Simulation summary

| compound | case | method | remark | result |
|---|---|---|---|---|
| amorphous SiO2 with 4.1 OH per nm² | Si(NCO)4 adsorbed on a full inhibitor layer of (dimethylamino)trimethylsilane (bound by SiMe3(NMe2) + H* → SiC3H9* + C2H7N; 2.8 per nm²), less one molecule per cell,, 1.45 nm² cell | transition-state theory on ωB97M-V//r²SCAN+rVV10 | not checked against measurements; one patch of a glass that a learned potential made; the slab has a lower form; with estimated vibrations | Arrhenius activation energy of molecular desorption (250 °C) 0.86 eV; log10 of the rate constant of molecular desorption in s⁻¹ (150 °C) 7.5; log10 of the rate constant of molecular desorption in s⁻¹ (250 °C) 9.5; log10 of the rate constant of molecular desorption in s⁻¹ (350 °C) 10.8 |
| Ge(100)-(2×1), with one H on each dimer atom | reaction Ge-H* + Ru(tmm)(CO)3 → Ge-Ru(CO)3(tmm·H)* (Ru(tmm)(CO)3 = tricarbonyl(trimethylenemethane)ruthenium), 1.28 nm² cell | r²SCAN+rVV10 | - | H-C distance at the transition state (a bond that the reaction forms) 1.28 Å; Ru-Ge distance at the transition state (a bond that the reaction forms) 4.30 Å; Ge-H distance at the transition state (a bond that the reaction breaks) 1.93 Å; lower bound on the transition state's imaginary frequency 1399 cm-1; zero-point correction to the transition-state energy (relative to the separated reactants) -0.08 eV |
| disordered RuO2 layer on Ru(0001), with 3.8 OH per nm² (a model of ruthenium's native oxide) | reaction O-[C4H12NSi]* + Hf(NMe2)4 → O-Hf(NMe2)3* + [C4H12NSi]NMe2 (Hf(NMe2)4 = tetrakis(dimethylamido)hafnium) at a full inhibitor layer of bis(dimethylamino)dimethylsilane (bound by SiMe2(NMe2)2 + H* → SiC4H12N* + C2H7N; 1.9 per nm²), 1.57 nm² cell | r²SCAN+rVV10 | not checked against measurements; from a constrained structure, not a true saddle; one patch of a glass that a learned potential made | transition-state energy (relative to the separated reactants) -0.04 eV; activation barrier (from the adsorbed state) 1.09 eV |
| bare W(110) | reaction Hf(NMe2)4 → C8H23HfN4* + H* (by C-H scission; Hf(NMe2)4 = tetrakis(dimethylamido)hafnium) at a full inhibitor layer of phenylphosphonic acid (bound by PhPO3H2 → PC6H6O3* + ½ H2; 2.0 per nm²), 1.48 nm² cell | r²SCAN+rVV10 | not checked against measurements; other bonds change too | reaction energy (from the separated reactants to the adsorbed products) -1.85 eV |